Simulation summary

thermal ALD of Ru on the Ru(101̄1) surface from bis(cyclopentadienyl)ruthenium and N₂H₄, doses: 10 Pa for 2 s then 100 Pa for 10 s, with 5 s purges / a mean-field microkinetic model on r2SCAN+rVV10//rev-vdW-DF2 (worse than guessing on published processes) (remark: this model missed its lab check; the model has no sink for the precursor's carbon, so any that stays limits growth; no growth of Ru, with solid C favoured; that may be false, as this functional puts deposition too far uphill) / net Ru gain per ALD cycle at a substrate temperature of 100 °C: 0.00 atoms/nm² / net Ru gain per ALD cycle at a substrate temperature of 200 °C: 0.00 atoms/nm² / net Ru gain per ALD cycle at a substrate temperature of 300 °C: 0.00 atoms/nm²